crystal, symmetry, system, functional, remark, result, lab value
I₃NaO₈, P4̄, Oᵢ defect, r²SCAN with HSE06 band edges, -, unpaired-spin count for q = 0 0.00, -
IrRh₂Zn₉, P1̄, 193Ir Mössbauer effect, r²SCAN, -, quadrupole splitting (QS) at the Ir site 1.76 mm/s; zz component of the Ir electric-field-gradient tensor in its principal axis system 10.4 ×10²¹ V/m²; asymmetry parameter of the electric field gradient at Ir 0.77, -
In₂Li₂S₆Si, Cc, -, r²SCAN, -, hole polaron effective mass 2.1 mₑ, -
Ruddlesden–Popper Fe₂La₂O₇Sr, I4/mmm, -, r²SCAN+SOC, -, Fe orbital moment for magnetization along the c axis 0.017 μB; m_orb(Fe) for M ∥ [1 1̄ 0] 0.018 μB, -
Ge₂Os₂Th, I4/mmm, -, r²SCAN, -, zz component of the Os electric-field-gradient tensor in its principal axis system 5.55 ×10²¹ V/m²; asymmetry parameter of the electric field gradient at Os 0.00, -
Cu2SnO3, Imm2, holes, HSE06+SOC, -, Seebeck coefficient at 600 K and a carrier concentration of 1e+18 cm⁻³ -18 μV K⁻¹; Seebeck coefficient at 600 K and a carrier concentration of 1e+19 cm⁻³ -16 μV K⁻¹; Seebeck coefficient at 600 K and a carrier concentration of 1e+20 cm⁻³ 4 μV K⁻¹; Seebeck coefficient at 600 K and a carrier concentration of 1e+21 cm⁻³ 82 μV K⁻¹, -
B19 AuCd, Pmma, 197Au Mössbauer effect, r²SCAN, -, quadrupole splitting (QS) at the Au site 0.19 mm/s; zz component of the Au electric-field-gradient tensor in its principal axis system 1.56 ×10²¹ V/m²; asymmetry parameter of the electric field gradient at Au 0.88, -
orthorhombic FeSe₂(101) covered by hexagonal Sr(101̄1), -, -, r²SCAN+rVV10 with HSE06 band edges, this method failed a lab check: a barrier's change between two metals on one substrate, Schottky barrier Φn 0.80 eV; Schottky barrier Φp 0.75 eV, -
Li₅O₆Re, C2/m, "S_O defect, Wyckoff 4i, x = 0.27, y = 0, z = 0.73, growth conditions giving the defect its lowest formation energy", r²SCAN with HSE06 band edges, further charges may be stable, formation energy E_f of the defect with charge +1 for a Fermi level at the top of the valence band 0.35 eV, -
IrMoRh₂, Cmcm, 193Ir Mössbauer effect, r²SCAN, -, quadrupole splitting (QS) at the Ir site -0.63 mm/s; zz component of the Ir electric-field-gradient tensor in its principal axis system -3.95 ×10²¹ V/m²; asymmetry parameter of the electric field gradient at Ir 0.43, -
AgB₂Cd₂O₆, P1̄, -, r²SCAN shifted to the HSE06 gap, -, direct optical absorption coefficient α at λ = 589 nm 15 per μm, -
PtAu2Zn, P4/mmm, 197Au Mössbauer spectrum, r²SCAN, -, quadrupole splitting (QS) at the Au site 1.70 mm/s; zz component of the Au electric-field-gradient tensor in its principal axis system 14.1 ×10²¹ V/m²; asymmetry parameter of the electric field gradient at Au 0.95, -
Fe₂Ni₃Pt, C2/m, -, r²SCAN, -, zz component of the Pt electric-field-gradient tensor in its principal axis system 4.94 ×10²¹ V/m²; asymmetry parameter of the electric field gradient at Pt 0.54, -
MgO₆ReSr₂, C2/m, -, r²SCAN, -, stiffness constant D in the magnon dispersion E = Dq² 652 meV Å²; exchange stiffness constant 2.1 pJ/m, -
AuMgPd₃, C2/c, -, r²SCAN, -, absolute value of eQV_zz/h at the gold nucleus 119 MHz; highest Au NQR frequency 62.4 MHz, -
In₃Sc₂Se₆Y, C2/m, "Sn_In defect, Wyck. 2d, x/a = 0, y/b = 0.5, z/c = 0.5", HSE06, further charges may be stable, (+/−) thermodynamic transition level above the valence band edge 0.28 eV; (+/−) thermodynamic transition level below the conduction band edge 0.45 eV; (−/2−) thermodynamic transition level above the valence band edge 0.32 eV; (−/2−) thermodynamic transition level below the conduction band edge 0.41 eV; (2−/3−) thermodynamic transition level above the valence band edge 0.38 eV; (2−/3−) thermodynamic transition level below the conduction band edge 0.35 eV, -
Eu₂N₈Si₅, Pmn2₁, -, r²SCAN+U, -, Curie point 20 K; mean-field critical temperature 43 K; Curie–Weiss temperature 43 K; magnon energy bandwidth 6.1 meV; stiffness constant D in the magnon dispersion E = Dq² 4.2 meV Å²; exchange stiffness constant 0.13 pJ/m, Curie temperature 13 K (magnetic susceptibility)
AuCuSi₂Sr, I4̄m2, -, r²SCAN, -, zz component of the Au electric-field-gradient tensor in its principal axis system -3.51 ×10²¹ V/m²; asymmetry parameter of the electric field gradient at Au 0.00; absolute value of eQV_zz/h at the gold nucleus 46.4 MHz; highest Au NQR frequency 23.2 MHz, -
Mo2CrGa, Ama2, -, r²SCAN+SOC, -, Cr orbital moment for magnetization along the c axis -0.007 μB; μ_orb of Cr (spins ∥ b) -0.004 μB, -
BiRhS, P2₁3, Vac_Bi defect, DD-RSH-CAM, -, (+/0) thermodynamic transition level above the valence band edge 0.20 eV; (+/0) thermodynamic transition level below the conduction band edge 0.55 eV, -
CoHf₃Ni₂, P4/mmm, -, r²SCAN+SOC, -, orbital moment per Ni atom (M ∥ a) 0.010 μB, -
Ba2ZnAsN, P21/m, -, HSE06+SOC, -, intrinsic conductivity normalised by the relaxation time τ at 600 K 5.2e-05 ×10¹⁸ per Ω m s, -
FeGa₂Mg₆, P6̄2m, -, r²SCAN+SOC, -, MAE per unit volume 0.15 MJ/m³; magnetocrystalline anisotropy energy 0.16 meV per magnetic atom, -
Mn2CrGeS6, R3, -, r²SCAN, -, Mn c-axis RMS displacement at 298 K 0.087 Å; u_rms of Mn perpendicular to c at 298 K 0.084 Å; Cr c-axis RMS displacement at 298 K 0.081 Å; u_rms of Cr perpendicular to c at 298 K 0.079 Å; Ge c-axis RMS displacement at 298 K 0.102 Å; u_rms of Ge perpendicular to c at 298 K 0.097 Å, -